First-principles data

## Co3Fe3Li4O16Sb2 (space group P1)
r²SCAN+rVV10, calibrated results
IS (121Sb): 7.44 mm/s

## TmPtSb (space group F-43m)
r²SCAN, calibrated results
IS (121Sb): 1.69 mm/s